Computed values

RPBE on r2SCAN geometries gives vacancy-assisted La migration in hafnium diboride (HfB₂) (P6/mmm) (on the Hf sublattice, in a pair with one Hf vacancy) (remark: the same calculation in r2SCAN missed its lab check; may not be converged with the cell's size) a Q at fixed vacancy concentration of 6.08 eV.

ωB97M-V/C-PCM//B3LYP-D4 gives the aqueous cleavage of the Ti-N bond of TiF3-NHTi(OH)3 (a cluster model of the oxidised surface of a nitride of Ti) by OH⁻ (3 further explicit waters, etchant at 1 mol/L, hydrolysis) (remark: this method missed its lab check; rough, as its top isn't a saddle; the metal has fewer neighbors than in many solids, so may react far more easily than its film; the metal may hold too few waters; ωB97M-V's barriers on metals are below measured ones; forms with a further bridge, which can be much lower, were left out) a ΔG‡(25 °C, largest rise from reactants or any earlier minimum) of 25.5 kJ mol⁻¹ and a log10 of the reaction rate per bond in 1/s from the Eyring equation at 25 °C with 1 M etchant of 8.3.

HSE06 on r2SCAN geometries gives InSb (F-43m) with Si on 6.25% of the Sb sites (9.0×10²⁰ cm⁻³) (periodic array of neutral dopants, at the undoped r2SCAN+rVV10 lattice, no spin-orbit coupling) (remark: not checked against measurements) a Fermi energy below the valence band edge for jellium doping of the pure host to the same hole density of 0.316 eV.

transition-state theory on r2SCAN+rVV10 gives the reaction F* + H* → HF(g) (recombinative desorption) at the two atoms of one dimer (Ge-F and Ge-H) on clean Ge(001)-(2×1) apart from the reaction site (2.56 nm² supercell) (remark: this method missed its lab check on barriers) a lg(k/s⁻¹) at 300 °C of -1.2, a lg(k/s⁻¹) at 400 °C of 0.9 and a lg(k/s⁻¹) at 500 °C of 2.5.

ωB97M-V/SMD//B3LYP-D4 gives the Zr–O scission reaction between HCl and a water-solvated zirconium silicate cluster (ZrF₃-OSi(OH)₃) (route starting with metal binding of the new group, in 1 M pre-associated etchant with 3 extra explicit solvent waters) (remark: this method missed its lab check; the change with temperature is unreliable; the metal has fewer neighbors than in many solids, so may react far more easily than its film; the metal may hold too few waters; ωB97M-V's barriers on metals are below measured ones; forms with a further bridge, which can be much lower, were left out) a ΔG‡(80 °C, largest rise from reactants or any earlier minimum) of 40.4 kJ mol⁻¹ and a lg(k/s⁻¹) per bond from Eyring theory at 80 °C and c(preassociated etchant) = 1 mol/L of 6.9.

r2SCAN+rVV10 predicts that the ligand transfer F* + Al(CH3)2(OCH3) → OCH3* + AlF(CH3)2, which hands OCH3 to a top Si atom (originally bonded to 3 O and 1 F) on α-cristobalite SiO₂(101) slab with a surface concentration of 4.9 F atoms per nm² (1.63 nm² supercell) (remark: not checked against measurements) has an adsorption energy before reaction (negative if bound) of -1.28 eV and an overall reaction energy, separated reactants to separated products of -0.32 eV.

optB88-vdW//rev-vdW-DF2 gives the surface step SiH₃N(CH₃)₂(ads) → N(CH₃)₂(ads) + SiH₃(ads) on Co/Si-terminated CoSi(100) with a preadsorbed Cl coverage of 8.5 nm⁻² (supercell area of 1.17 nm²) (remark: the same calculation in rev-vdW-DF2 missed its lab check on clean surfaces' barriers; the surface itself rearranges; the layer rearranges into a higher form than its reference, and a lower one may exist; a lower path, on which other bonds change too, may exist; only an estimate, as no saddle converged; it binds differently on the clean surface) a TS energy shift, covered minus clean surface, gas-referenced of 4.36 eV.

LDA predicts that double-layer WSSe with AbA BcB stacking order and S-terminated outer surfaces (planes S, W, Se, Se, W, S) (ε_xx = ε_yy = -4%, atomic planes listed from the bottom, A/B/C for anions and a/b/c for cations) (remark: not checked against measurements) has an energy of the valence band top measured from the vacuum level above of -5.924 eV and a CB edge position vs. top vacuum level of -4.610 eV.

r2SCAN predicts that an ordered alloy with Rh on 1 of 16 Mo sites in Mo (Im-3m) (neutral Mo15Rh cell of symmetry Pm-3m) has a mean a-axis lattice parameter in terms of the host cell of 3.145 Å.

HISS + transition-state theory with a kT/h prefactor predicts that silicon dangling bond with two Si neighbors and one O neighbor, near the interface between Si(001) and Al₂O₃ (0.6 Å into the Si from interface 2, the lower (001) face of Si against Al2O3, total charge 0, reaction: Si• + HF → Si-F + H) (remark: one path at one site in one model; the released atom ends up bonded, not free; an end point may not be fully relaxed; more than one step, with one saddle converged; not checked against measurements) has a log10(k_reverse [s⁻¹]) at 125 °C, incl. ZPE of -11.0 and a log10(k_reverse [s⁻¹]) at 400 °C, incl. ZPE of -1.0.

r2SCAN gives extra Zn atom at an interstitial site near the amorphous Al₂O₃/amorphous InGa₃Zn₂O₈ interface (4.7 Å into the amorphous InGa3Zn2O8 from interface 2, bonded to 5 O at charge +2) (remark: one site in one model; shallow levels aren't counted; includes a wider rearrangement of the stack; the defect moves or rebonds away from this site) a most stable charge state over the full E_F range of the a-InGa₃Zn₂O₈ bandgap of 2 e.

r2SCAN gives O interstitial at an a-type TED in aluminium nitride (AlN) (P6₃mc) (Burgers vector 1/3⟨11-20⟩, line along [0001], glide plane (1-100), core structure: 4 ring, one defect per 10.0 Å of line) a nearest-neighbor distance of O at the dislocation core, charge state -1 of 1.75 Å, a Löwdin charge on O at the dislocation core in charge state -1 of -0.82 e, a Hirshfeld magnetic moment of O at the dislocation core in charge state -1 of 0.02 μB, a core-centre distance of the minimum-energy site, charge -1 of 2.1 Å and a ΔV/V (Voronoi) of its most favorable site in the clean core (q = -1) of -2.4 %.

HSE06 gives B on Si's site next to F on O's site in HfSiO4 (I41/amd) (charge +1, spin 1/2, about Cs symmetry, nucleus: F with 2 Hf at 2.10 to 2.23 Å, 1 B at 2.23 Å and 1 O at 2.39 Å, part of the defect, 2.42 Å from the atom with the most spin) (remark: in a test radical the isotropic part was over 25% off the all-electron value) a principal fluorine-19 hyperfine coupling closest to zero of -16.0 MHz, a principal fluorine-19 hyperfine coupling of intermediate magnitude of -16.0 MHz, a largest-magnitude ¹⁹F HFC tensor principal component of -22.0 MHz and a core-electron contribution A_1c to the ¹⁹F Fermi contact term of 0.08 MHz.

r2SCAN molecular dynamics gives the recoil ejection of HfF2 from the surface of (001)-oriented fluorinated monoclinic HfO₂ with 7.6 bridging F per nm² (single trajectory, E_recoil = 15.49 eV, HfF₂ with its bridging ligands kicked collectively along the outward normal, 4 Hf–O + 2 F–Hf bonds to the surface, Hf depth 1.13 Å below the top atom, cell area 1.06 nm², 0 K, leaving fragment = kicked atoms + ligands still attached − any lost) (remark: may be off, as the trajectory didn't conserve energy well) a retarding force on the leaving fragment at 171.31 fs of 1.57 eV/Å, a retarding force on the leaving fragment at 219.21 fs of 1.18 eV/Å and a retarding force on the leaving fragment at 284.89 fs of 2.26 eV/Å.

HSE06-D3(BJ)//r2SCAN+rVV10 gives a neutral S atom on C's site in H-terminated diamond(111) (0.88 nm² supercell) (remark: r2SCAN+rVV10 missed its lab check; a carrier lies partly on the slab's underside; its electronic state is in doubt; the dopant has lost some of that site's bonds) a 8th-to-3rd-layer segregation energy (negative if favourable) of -1.82 eV.

HISS gives near-interfacial V_O defect with one N atom added, a-HfO₂ on a-In₂O₃ (depth in a-In₂O₃ = 2.4 Å, relative to interface 1) (remark: one site in one model; the glass itself may hold the carrier; includes a wider rearrangement of the stack; the same calculation in HSE06 missed its lab check) a +5/+4 trap level above the valence band edge of amorphous In₂O₃ of 2.14 eV.

RPBE//rev-vdW-DF2 predicts that the elementary step CH₃CH₂I* → CH₂CH₂I* + H* on CO-covered Ir(111) with 7.8 preadsorbed CO per nm² (supercell area of 1.03 nm²) (remark: the layer rearranges into a higher form than its reference, and a lower one may exist; the barrier may be too high, as the path starts above the reactants' lowest state) has a reverse barrier height, E_b,rev, from products at infinite separation on the surface of 1.00 eV.

DD-PBE0 on HSE06 geometries gives the Fe–Zn complex (Fe_Ga–Zn_Ga) in beta-gallium sesquioxide (C2/m) (charge +2, spin 3, on the Ga site with 4 O at a mean 1.84 Å and the Ga site with 6 O at a mean 2.00 Å, about C1 symmetry, nucleus: O with 2 Ga at 1.90 to 2.03 Å and 1 Zn at 1.98 Å, 3.63 Å from the atom with the most spin) (remark: the ground state is unsure) an a_iso(¹⁷O) of -13.0 MHz, a ¹⁷O dipolar hyperfine coupling T (A∥ = a_iso + 2T) of -17.8 MHz, a nuclear quadrupole coupling constant of ¹⁷O of -8.84 MHz and an integrated spin magnetization in the atom's Voronoi volume of 0.675 electrons.

LAK on r2SCAN geometries gives a Ga atom (bonded to 4 O; 3.38 Å from the defect) at an O vacancy holding two H (charge +2; as one H on metal and a hydroxyl; the missing O was bonded to 1 Ga and 3 Zn; nearest metals Zn at 1.7 Å, Zn at 2.0 Å, Zn at 2.9 Å, Ga at 3.0 Å and Zn at 3.1 Å) in non-crystalline Ga-Zn oxide of metal composition Ga:Zn = 1:2 (remark: such values missed their lab check; a learned potential made the glass; includes a lasting rearrangement of the glass) a ⁷¹Ga quadrupole coupling constant (C_Q) of 16.1 MHz.

r2SCAN ΔSCF predicts that an In atom (with a share of the trapped electrons; neighbours O at 2.18, 2.19, 2.23 and 2.56 Å; nearest metal In at 2.95 Å; 1.73 Å from the defect) at an O vacancy with one H 3.5 Å away (charge -1; as H on metal; the missing O was bonded to 2 In and 1 Ga; the metals nearest to the vacant site are In at 1.7 Å, In at 1.8 Å, In at 2.1 Å, In at 3.0 Å and In at 3.6 Å) in amorphous 4:1:1 indium-gallium-zinc oxide (remark: not checked against measurements; a learned potential made the glass; it may ionize in a larger cell; metals trap two of the electrons, and in HSE06 such forms are almost never as stable as charge +1; without the cell's charged background, about 0.2 eV higher per unit of positive charge) has an In 3d XPS binding energy shift vs. the mean over In atoms in the defect-free film of -0.27 eV.

G0W0@ωB97X-D3(BJ)//ωB97X-D3(BJ) predicts that gaseous CCl2I (name: dichloroiodomethyl radical) (remark: not checked against measurements) has a BE of occupied level 13 (levels counted from the highest, degeneracies grouped) of 22.7 eV, a BE of occupied level 14 (levels counted from the highest, degeneracies grouped) of 26.1 eV and a BE of occupied level 15 (levels counted from the highest, degeneracies grouped) of 28.3 eV.

r2SCAN predicts that interstitial I in Pd (Fm-3m) (most stable site, I next to 10 Pd, host Pd displaced off the lattice sites) (remark: run without spin, though r2SCAN would give the crystal moments) has a closest I-Pd contact of 2.33 Å and an I–vacancy distance (vacancy on the nearest ideal Pd site) of 1.02 Å.

LC-ωPBE-D3(BJ)/SMD//B3LYP-D4 predicts that aqueous-phase HCl attack cleaving the Sn–N linkage of the SnF₃-NHSn(OH)₃ cluster representing an oxidized tin nitride surface (route starting with metal binding of the new group, in 1 M pre-associated etchant with 3 extra explicit solvent waters) (remark: this method missed its lab check; the change with temperature is unreliable; rough, as its top isn't a saddle; the metal has fewer neighbors than in many solids, so may react far more easily than its film; the metal may hold too few waters; ωB97M-V's barriers on metals are below measured ones; forms with a further bridge, which can be much lower, were left out) has a lg(k/s⁻¹) per bond from Eyring theory at 80 °C and c(preassociated etchant) = 1 mol/L of -1.9.

RPBE on rescaled r2SCAN geometries gives interstitial C paired with interstitial N in ruthenium monoaluminide (RuAl) (Pm-3m) (CsCl type structure, 108-site supercell, 4.21 Å apart, sharing 1 host neighbour, C beside 2 Al and 4 Ru, N beside 2 Al and 4 Ru) (remark: not checked against measurements) a pair binding energy (positive when binding is favorable) of 0.012 eV.